Simulation summary

A Ti vacancy in CaTi2O5 [No. 55] (site 4e at 0 0 0.24) was studied in HSE (remark: further charges may be stable), where its (0/2−) transition level above the valence band equals 1.86 eV, its (0/2−) transition level below the conduction band equals 2.43 eV, its (2−/4−) transition level above the valence band equals 2.08 eV and its (2−/4−) transition level below the conduction band equals 2.21 eV.